Computed values

compound & symmetry & method & remark & result \\
\hline
orthorhombic Ti2TaVSi4 & Pmm2 & SevenNet-0 (machine-learned potential) & doubtful: it relaxed to a cell whose proportions differ from the given one's by over 8% & lowest ω_opt(Γ) (< 0 if imaginary) 97.87 cm-1 \\
cubic HfOS & P2_13 & GGA-PBE & doubtful: the k-points may have missed a band edge, or a crossing of bands & electron band mass 1.04 mₑ \\